Calculated properties

crystal; case; theory; remark; Co 2p3/2 binding energy shift relative to the substrate peak [eV]
uncovered (111) face of CoSi2 with a terminal silicon–cobalt–silicon trilayer; "surface Co atom (bonded to 7 Si, and to Ti of the adsorbate; 0.7 Å below the adsorbate-free surface's top heavy atom) beside intact adsorbed Ti(OMe)4, coverage 0.91 per nm²"; PBEsol ΔSCF on r²SCAN+rVV10 geometries; its lab check passed, but had no case like this; 0.27